Mg2HfZr3In6 [I4mm]; r²SCAN (remark: doubtful: the cell and its end members may not have kept one structure); energy of mixing from MgHf2In3 and MgZr2In3 in the P4/mmm structure: 0.312 meV/atom